DFT results

formula; system; theory; remark; infrared intensity per cell for polarization perpendicular to the surface [km/mol]
amorphous SiO2 with 4.1 OH/nm²; band of the antisymmetric Si-Cl stretch of Cl bonded to Si (one mode per cell) at the reacting site before the step O-H* + O-Si(nPr)Cl2* → (O)2Si(nPr)Cl* + HCl (earlier: Si(nPr)Cl3 binds at O-H and loses Cl as HCl), 1.5 nm² per periodic cell; r2SCAN+rVV10; "not checked against measurements; one small patch, and a learned potential made the glass"; 6.3